First-principles data

Yb-doped wurtzite AlN with Yb on 25% of cation sites, unstressed, disorder represented by a single Al$_{36}$Yb$_{12}$N$_{48}$ quasirandom cell
functional: r²SCAN
remark: the same calculation in r2SCAN+rVV10 missed its lab check
ion-clamped dielectric constant perpendicular to c: 4.81
out-of-plane optical dielectric constant (parallel to c): 4.96

LaNi$_{4}$Si (space group Cmmm), r2SCAN cell and atomic positions, with b > a > c
functional: GGA-PBEsol
G/A (ballistic) across (001): 0.629 ×10¹⁵ S/m²
G/A (ballistic) across (100): 0.522 ×10¹⁵ S/m²
G/A (ballistic) across (010): 0.703 ×10¹⁵ S/m²
G/A (ballistic) across (110): 0.587 ×10¹⁵ S/m²
G/A (ballistic) across (101): 0.587 ×10¹⁵ S/m²
G/A (ballistic) across (011): 0.668 ×10¹⁵ S/m²

a-Ga$_{2}$O$_{3}$, O atom (bonded to 3 Ga; 2.19 Å from the defect) at an O vacancy holding one H (charge -1; as H on metal; the missing O was bonded to 3 Ga; nearest metals Ga at 1.1 Å, Ga at 1.6 Å, Ga at 2.5 Å, Ga at 3.1 Å and Ga at 3.4 Å)
functional: LAK on r2SCAN geometries
remark: such values missed their lab check; a learned potential made the glass; metals trap two of the electrons, and in HSE06 such forms are almost never as stable as charge +1
¹⁷O quadrupole coupling constant (C_Q): 6.25 MHz

N_Rh defect 2.3 Å beneath the Al/Rh-terminated (110) surface of RhAl, N moves off-site on relaxation
functional: r2SCAN+rVV10 on rescaled rev-vdW-DF2 geometries
remark: the same calculation in rev-vdW-DF2 missed its lab check on pure metals; metastable, as the impurity lies lower away from the site
substitution energy of N for Rh (N referenced to gas-phase NH$_{3}$ minus 3/2 H$_{2}$, Rh to solid Rh): 3.95 eV
segregation energy ΔE$_{seg}$ referenced to a like site 4.3 Å beneath the surface (negative values favour this site): -0.48 eV